transition-state theory on ωB97M-V//r²SCAN+rVV10 predicts that tetrakis(tert-butoxo)hafnium adsorbed on a full inhibitor layer of acetic acid (bound by AcOH + OH* → C2H3O2* + H2O; 3.4 per nm²), less one molecule per cell, on amorphous SiO2 with 4.1×10¹⁴ OH/cm² (1.45 nm² cell, gas at 10 Pa) (remark: not checked against measurements; one patch of a glass that a learned potential made; the slab has a lower form; with estimated vibrations) has a log10 of the equilibrium fractional coverage by the intact molecule, ignoring reactions (250 °C) of -7.7.